Simulation summary

- 3C-SiC [F-43m], Be on Si's site, charge -2, no free-carrier scattering, 1e20 defects/cm³: HSE06 (partly with r2SCAN force constants) + T-matrix and Boltzmann transport (remark: the same calculation in r2SCAN missed its lab check on dopants that give free carriers; the defect's scattering is probably a little low; the change in the bonds probably reaches beyond the atoms calculated) lattice thermal conductivity (T = 300 K, boundary mean free path Λb = 20 nm) 34.5 W m⁻¹ K⁻¹, lattice thermal conductivity (T = 300 K, boundary mean free path Λb = 100 nm) 93.3 W m⁻¹ K⁻¹, lattice thermal conductivity (T = 300 K, boundary mean free path Λb = 1000 nm) 215 W m⁻¹ K⁻¹
- aluminum nitride (AlN), As(N), isotropic average, defect density 1e20 cm-3, +2 charge state, 2 unpaired spins, electron-phonon scattering not included: HSE06 (partly with r2SCAN force constants) + T-matrix and Boltzmann transport (remark: the same calculation in r2SCAN missed its lab check on dopants that give free carriers; leaves out scattering by the defect's spin or reorientation; rough, as its electronic state depends on the k-points) κL (300 K, defect mass perturbation only) 165 W m⁻¹ K⁻¹